* low-cristobalite SiO₂(101) (NH₂ coverage: 4.9 nm⁻²), band of the wag of NH2 bonded to Hf and Si (mixed with the rock of NH2 bonded to Si; Si-N stretch of NH2 bonded to Si; the lower in wavenumber of 2 such; one mode per cell) at the reacting site after the step N-H* + HfCl4 → N-HfCl3* + HCl, 1.6 nm² cell: DFT (PBEsol) (remark: such values missed their lab check in r2SCAN+rVV10; one of several forms of this termination; the product may have lower forms) harmonic wavenumber 870 cm-1